First-principles data

- tetragonal Co1 Mn1 Ni2 (space group I4/mmm): r2SCAN calculated electronic band gap 0.0 eV
- trigonal Al4 Cu2 Ni3 Pt1(11-20) surface (space group P3m1), 8.0-Å-thick slab: HISS calculated electronic band gap 0.0 eV
- monoclinic Cu1 Ga3 Ti3(001) surface (space group C2/m), 13.4-Å-thick slab: HSE06 calculated electronic band gap 0.0 eV
- cubic Al1 La2 Mg1(110) surface (space group Fm-3m), 5.4-Å-thick slab: HSE12s calculated electronic band gap 0.0 eV